Simulation summary

Calculations on amorphous Hf2Nb2O9 on 4H-SiC with r²SCAN with hybrid band edges (remark: a learned potential made the glass; this method failed a lab check: barrier for electrons) yield a conduction-band offset ΔEc (Hf2Nb2O9 minus 4H-SiC) of 0.100 eV.

With r2SCAN, we obtain for the a-Al2O3–NiRe interface (remark: a learned potential made the glass; this method failed a lab check: effective work function on HfO₂) an eWF of 4.31 eV.

With r²SCAN+rVV10, we obtain for spinel ZnCr2O4(100)/cubic GaAs(100) a W_sep of 1.72 J m-2, a minimum atom–atom distance between film and substrate of 1.92 Å and an interface dipole Δ of 0.516 eV.

With r²SCAN with hybrid band edges, we obtain for the a-La0.7Zr0.3ON0.43–4H-SiC interface (remark: a learned potential made the glass) a valence-band offset ΔEv (barrier for holes from 4H-SiC into La0.7Zr0.3ON0.43) of 0.428 eV.